Computed values

compound & system & method & remark & defect segregation energy, E_seg, from the CuAl2 bulk to the boundary (negative for attraction) [eV] \\
\hline
diffusion of the pair of substitutional Ru and a vacancy on Al sites along the (112)[1-10] symmetric tilt grain boundary in θ-CuAl2 & - & PBEsol & not checked against measurements; the defect's lowest form includes an antisite, and might come apart & -2.79 \\
diffusion of the interstitial C along the coincidence interface of Al-terminated θ-CuAl2(001) with two sheets of graphene & graphene strained by 3.5% and -0.4% to fit a 3:20 surface-cell match at 15° rotation & rev-vdW-DF2 & the same calculation in r2SCAN missed its lab check; an idealized interface & 0.17 \\